DFT results

| formula | symmetry | case | method | ρ × λ parallel to the c axis [10⁻¹⁶ Ω m²] |
|---|---|---|---|---|
| Au₅Sc | P4/mmm | at the lattice parameters of YAu₅ | r2SCAN meta-GGA | 12.78 |
| TaNb2C2 | R-3m | - | r2SCAN meta-GGA | 9.842 |
| Zn2Ga | P-3m1 | - | r2SCAN meta-GGA | 9.545 |
| ScYB₄ | P6/mmm | - | r2SCAN meta-GGA | 13.47 |
| SnAuLi | P6₃/mmc | - | GGA-PBEsol | 9.810 |
| Pt2Zn2Sn | P-3m1 | - | r2SCAN meta-GGA | 13.71 |
| Sn₂PtCuSr | I4̄m2 | - | GGA-PBEsol | 13.87 |
| SnNbY | P4/nmm | - | r2SCAN meta-GGA | 21.52 |
| ZnAl₅ | P6̄m2 | - | GGA-PBEsol | 5.978 |
| Zn₂Pt₃Sb | P3̄m1 | - | r2SCAN meta-GGA | 13.90 |
| RhLaCa₂Sr | P4/mmm | - | r2SCAN meta-GGA | 22.96 |
| CdAu₅ | P6̄2m | - | r2SCAN meta-GGA | 9.235 |